## bare, unpassivated (-111) surface of the monoclinic polymorph of HfO2, Cl atom (bonded to Hf of the surface) of reacted NbCl5 (split into Cl4Nb (on Hf and O) and Cl (on Hf)), coverage 0.76 per nm²
r2SCAN+rVV10 results
remark: other products may be lower
bond length Cl-Hf (to the surface): 2.41 Å
height above the adsorbate-free surface's top heavy atom: 1.6 Å